DFT results

Compound, Symmetry, Case, Method, (001) out-of-plane strain [%]
Hf3TiRh2, P4mm, -0.75% biaxial strain in the (001) plane, r²SCAN, 0.920